Within DFT (r2SCAN), a zinc-blende CrN(110) slab is found to have a surface energy of 1.73 J/m2.
Within DFT (r2SCAN), the (110) surface of Al2GeS (space group I-42d) is found to have a surface energy of 0.77 J/m2.
a rhombohedral Tl4Sb4TeS7(01-12) slab (space group R3m) was studied in r²SCAN+rVV10, where its surface energy equals 0.26 J/m2.
a monoclinic LiSiBO4(010) slab (space group Pc) was studied in DFT (r2SCAN), where its surface energy equals 1.15 J/m2.
Within DFT (r2SCAN), the (001) surface of Sr2La3Cr2Ti2N10 (space group I4/mmm) is found to have a surface energy of 0.74 J/m2.
Within DFT (r2SCAN), an orthorhombic Mn3Ir(001) slab (space group Cmcm) is found to have a surface energy of 1.87 J/m2.
Within DFT (r2SCAN), a hexagonal IrB(30-31) slab (space group P-6m2) is found to have a surface energy of 2.10 J/m2.
Within DFT (r2SCAN), a tetragonal TiW7(113) slab (space group P4/mmm) is found to have a surface energy of 3.68 J/m2.
Within DFT (PBEsol), a tetragonal LiSi2B(100) slab (space group P42/nmc) (remark: may be polar) is found to have a surface energy of 1.65 J/m2.
a hexagonal Rb2HgP(10-10) slab (space group P63/mmc) was studied in r²SCAN+rVV10, where its surface energy equals 0.31 J/m2.
a tetragonal Co3Si(100) slab (space group I4/mcm) was studied in DFT (r2SCAN), where its surface energy equals 2.23 J/m2.
Within DFT (r2SCAN), a tetragonal Ba2LaNb5O15(210) slab (space group P4/mbm) is found to have a surface energy of 1.16 J/m2.
Within DFT (r2SCAN), a tetragonal VW4Si3(001) slab (space group I4/mcm) is found to have a surface energy of 2.56 J/m2.
an orthorhombic Sn3Ge(102) slab (space group Pmma) was studied in DFT (r2SCAN), where its surface energy equals 0.71 J/m2.
Within DFT (r2SCAN), the (101) surface of CaMnZnP2 (space group P2/m) is found to have a surface energy of 0.87 J/m2.
Within DFT (r2SCAN), a tetragonal Mn4Pd(231) slab (space group I4/m) is found to have a surface energy of 1.80 J/m2.
an orthorhombic CrB(111) slab was studied in DFT (r2SCAN), where its surface energy equals 2.84 J/m2.
Within DFT (r2SCAN), the (001) surface of LiSi2O3N (space group Pc) is found to have a surface energy of 1.69 J/m2.
Within DFT (r2SCAN), a cubic Co8B(100) slab (space group Fm-3m) is found to have a surface energy of 2.20 J/m2.
a cubic La3GdO(100) slab (space group Pm-3m) was studied in r²SCAN+rVV10, where its surface energy equals 0.97 J/m2.
The (201) surface of Mg3Ni2Mn3O8 (space group C222) was studied in r²SCAN+U, where its surface energy equals 1.83 J/m2.
a β-NaFeO2-type MgSiN2(110) slab was studied in DFT (r2SCAN), where its surface energy equals 2.15 J/m2.
a tetragonal Mo7ReSi16(101) slab (space group P4/mmm) was studied in DFT (PBEsol), where its surface energy equals 2.45 J/m2.
The (001) surface of CrRuP (space group Pnma) was studied in DFT (r2SCAN), where its surface energy equals 2.04 J/m2.
Within DFT (r2SCAN), a cubic Mn2Al3(310) slab (space group P4132) is found to have a surface energy of 1.56 J/m2.
Within DFT (r2SCAN), the (110) surface of SrPtH3 (space group Pm-3m) is found to have a surface energy of 0.50 J/m2.
a hexagonal Ti2Mn3Al(11-20) slab (space group P63/mmc) was studied in DFT (r2SCAN), where its surface energy equals 2.05 J/m2.
The (210) surface of Ni3SnN (space group Pm-3m) (no spin) was studied in DFT (r2SCAN), where its surface energy equals 0.79 J/m2.
Within DFT (r2SCAN), a monoclinic Li3YMn2Zr2N6(100) slab (space group Pc) (remark: may be polar) is found to have a surface energy of 0.60 J/m2.
Within DFT (r2SCAN), the (112) surface of CsAgI2 (space group I4/mcm) is found to have a surface energy of 0.10 J/m2.
The (012) surface of VPd2 (space group Pnma) was studied in DFT (r2SCAN), where its surface energy equals 1.89 J/m2.
Within DFT (r2SCAN), a monoclinic BeAl2GeN4(230) slab (space group Pc) (remark: may be polar) is found to have a surface energy of 2.25 J/m2.